Simulation summary

Q: What does r2SCAN+rVV10 give for pyridine adsorbed on fluorinated bixbyite In2O3(111), with 3.4 bridging F per nm² (molecularly adsorbed at 0.56 per nm²)?
A: The shortest N_ads–In_surf bond distance is 2.42 Å.

Q: What does r2SCAN+rVV10 give for SiH3(NMe2) adsorbed on bare InP(110) (molecularly adsorbed at 0.68 per nm²)?
A: The shortest N_ads–In_surf bond distance is 2.38 Å, the largest adsorption-induced change in Si-N bond length is 0.093 Å, the largest adsorption-induced change in C-N bond length is 0.025 Å and the largest adsorption-induced change in Si-H bond length is -0.013 Å.